DFT results

LDA on r²SCAN+rVV10 geometries predicts that a freestanding HfO$_2$ membrane with (011) faces and 8 cation layers, derived from the polar oIII polymorph (Pca2_1) (P ∥ c, 1 × (O → NH) per face, 37 Å² cell) (remark: not checked against measurements; it may have no barrier to the lower form; sensitive to the arrangement of H; only metastable) has a vacuum level at the polarization's positive face minus that at its negative face of -1.18 eV.
LDA on r²SCAN+rVV10 geometries predicts that a freestanding ZrO$_2$ membrane with (001) faces and 6 cation layers, derived from the polar oIII polymorph (Pca2_1) (polar axis ∥ c, 1×2 cell (53 Å²), OH⁻ adsorption on the (+) face and H⁺ adsorption on the (−) face, 1 each per cell) (remark: not checked against measurements; sensitive to the arrangement of H) has a vacuum level at the polarization's positive face minus that at its negative face of 1.17 eV.
LDA on r²SCAN+rVV10 geometries predicts that a free-standing (011) film of 8 cation layers cut from polar orthorhombic (Pca21) Hf0.5Zr0.5O2 (polar axis c, Hf and Zr in alternate planes, at -1.5% biaxial strain, with 1 × (OH⁻ added on the positive face and H⁺ added on the negative face) per 36 Å² cell) (remark: not checked against measurements; sensitive to the arrangement of H) has a vacuum level at the polarization's positive face minus that at its negative face of 0.75 eV.